compound  symmetry  method  single-crystal elastic constant C11 [GPa]  single-crystal elastic constant C12 [GPa]  single-crystal elastic constant C13 [GPa]  single-crystal elastic constant C22 [GPa]  single-crystal elastic constant C23 [GPa]  single-crystal elastic constant C33 [GPa]
Ru2Ge3  Pbcn  r2SCAN  294  120  123  329  121  315